Simulation summary

- Ca₂Y₂S₅ [Amm2]: r2SCAN+rVV10 net magnetic moment 0.0 μB/atom
- MnTcO3 [R3c]: PBE+U net magnetic moment 0.0 μB/atom
- CuVN₂ [I-42d]: r2SCAN+rVV10 net magnetic moment 0.0 μB/atom
- TiAg [P4/nmm]: DFT-r2SCAN net magnetic moment 0.1 μB/atom
- FeRu [Pm-3m]: DFT-r2SCAN net magnetic moment 0.0 μB/atom
- τ-boride Hf₂Ni₂₁B₆: DFT-r2SCAN net magnetic moment 0.0 μB/atom
- Ba₃Cd₄Zn₆Al₂ [I4/mmm]: DFT-r2SCAN net magnetic moment 0.0 μB/atom
- PrNiO3 [Pnma]: DFT-PBE (remark: 4f moments left out) net magnetic moment 0.1 μB/atom